{"compound": "HfO4Zr", "space_group": "Pc, no. 7", "system": "Fe replacing Hf (Fe(Hf)), polar orthorhombic phase, Hf and Zr in alternate (001) planes, charge +2, spin 2, about C1 symmetry, nucleus: Zr with 7 O at 2.01 to 2.35 Å, 3.28 Å from the atom with the most spin", "method": "hybrid DFT (HSE06)", "remark": "not checked against measurements; a lower, rearranged state exists; the ground state is unsure", "⁹¹Zr nuclear quadrupole coupling constant (NQCC) [MHz]": 32.9, "asymmetry parameter of the electric-field-gradient (EFG) tensor": 0.53}
{"compound": "monoclinic ZrO2", "space_group": "P21/c", "system": "Cu on Zr's site, charge 0, spin 1/2, about C1 symmetry, nucleus: Zr with 7 O at 2.08 to 2.18 Å, 2.08 Å from the atom with the most spin", "method": "hybrid DFT (HSE06)", "remark": "not checked against measurements", "⁹¹Zr nuclear quadrupole coupling constant (NQCC) [MHz]": -40.7, "asymmetry parameter of the electric-field-gradient (EFG) tensor": 0.15}